According to DFT (PBEsol), Y3InPN3 (space group P4/mmm) has a ΔHf of -1.04 eV per atom.

At the DFT (PBE) level, the (101) surface plane of tetragonal NiIn2 (space group I4/mcm) (film 6.3 angstroms in thickness) shows an E_surf of 0.69 J/m^2.